First-principles data

| compound | case | method | remark | shortest bond length Ru-Al [Å] | longest bond length Ru-Al [Å] | shortest bond length Ru-Ru [Å] | longest bond length Ru-Ru [Å] | shortest bond length Ru-Cl (to the adsorbate) [Å] | longest bond length Ru-Cl (to the adsorbate) [Å] |
|---|---|---|---|---|---|---|---|---|---|
| bare RuAl(110) | surface Ru atom (bonded to 6 Al and 4 Ru, and to 2 Cl of the adsorbate; 0.2 Å above the adsorbate-free surface's top heavy atom) beside reacted SOCl2 (split into OS (on Al and Ru) and 2 × Cl (on Al and Ru)), coverage 1.00 per nm² | r2SCAN+rVV10 | other products may be lower | 2.59 | 2.71 | 2.93 | 3.11 | 2.50 | 2.52 |